{"compound": "NbNi4Al5", "space_group": "P4/mmm", "method": "GGA-PBEsol", "elastic stiffness coefficient c33 [GPa]": 216.0, "elastic stiffness coefficient c44 [GPa]": 125.7, "Voigt-Reuss-Hill Poisson ratio ν_VRH": 0.297, "longitudinal wave velocity of the polycrystalline aggregate [km s⁻¹]": 6.728, "speed of sound (shear waves, polycrystal) [km s⁻¹]": 3.616, "Debye temperature from elastic constants [K]": 516.3}
{"compound": "TiNb2Si2C5", "space_group": "P3m1", "method": "GGA-PBEsol", "elastic stiffness coefficient c33 [GPa]": 379.1, "elastic stiffness coefficient c44 [GPa]": 36.94, "Voigt-Reuss-Hill Poisson ratio ν_VRH": 0.337, "longitudinal wave velocity of the polycrystalline aggregate [km s⁻¹]": 7.915, "speed of sound (shear waves, polycrystal) [km s⁻¹]": 3.925, "Debye temperature from elastic constants [K]": 569.2}
{"compound": "YAg2Si2", "space_group": "I4/mmm", "method": "BEEF-vdW", "elastic stiffness coefficient c33 [GPa]": 161.6, "elastic stiffness coefficient c44 [GPa]": 61.82, "Voigt-Reuss-Hill Poisson ratio ν_VRH": 0.268, "longitudinal wave velocity of the polycrystalline aggregate [km s⁻¹]": 5.081, "speed of sound (shear waves, polycrystal) [km s⁻¹]": 2.860, "Debye temperature from elastic constants [K]": 356.3}
{"compound": "Ruddlesden-Popper Rb3Cd2Cl7", "method": "GGA-PBEsol", "elastic stiffness coefficient c33 [GPa]": 44.18, "elastic stiffness coefficient c44 [GPa]": 6.89, "Voigt-Reuss-Hill Poisson ratio ν_VRH": 0.321, "longitudinal wave velocity of the polycrystalline aggregate [km s⁻¹]": 3.375, "speed of sound (shear waves, polycrystal) [km s⁻¹]": 1.733, "Debye temperature from elastic constants [K]": 187.4}
{"compound": "Pb2CGe", "space_group": "R3m", "method": "GGA-PBEsol", "elastic stiffness coefficient c33 [GPa]": 98.29, "elastic stiffness coefficient c44 [GPa]": 20.24, "Voigt-Reuss-Hill Poisson ratio ν_VRH": 0.330, "longitudinal wave velocity of the polycrystalline aggregate [km s⁻¹]": 3.175, "speed of sound (shear waves, polycrystal) [km s⁻¹]": 1.599, "Debye temperature from elastic constants [K]": 183.4}
{"compound": "NaNbTe2", "space_group": "P-6m2", "method": "GGA-PBEsol", "elastic stiffness coefficient c33 [GPa]": 85.99, "elastic stiffness coefficient c44 [GPa]": 12.35, "Voigt-Reuss-Hill Poisson ratio ν_VRH": 0.299, "longitudinal wave velocity of the polycrystalline aggregate [km s⁻¹]": 3.612, "speed of sound (shear waves, polycrystal) [km s⁻¹]": 1.935, "Debye temperature from elastic constants [K]": 220.3}
{"compound": "Al4Sn2TeS", "space_group": "I-4", "method": "GGA-PBEsol", "elastic stiffness coefficient c33 [GPa]": 72.79, "elastic stiffness coefficient c44 [GPa]": 30.79, "Voigt-Reuss-Hill Poisson ratio ν_VRH": 0.292, "longitudinal wave velocity of the polycrystalline aggregate [km s⁻¹]": 4.622, "speed of sound (shear waves, polycrystal) [km s⁻¹]": 2.505, "Debye temperature from elastic constants [K]": 276.9}
{"compound": "SrCa3Zn2", "space_group": "P4mm", "method": "BLYP", "elastic stiffness coefficient c33 [GPa]": 39.00, "elastic stiffness coefficient c44 [GPa]": 17.48, "Voigt-Reuss-Hill Poisson ratio ν_VRH": 0.263, "longitudinal wave velocity of the polycrystalline aggregate [km s⁻¹]": 4.038, "speed of sound (shear waves, polycrystal) [km s⁻¹]": 2.289, "Debye temperature from elastic constants [K]": 239.1}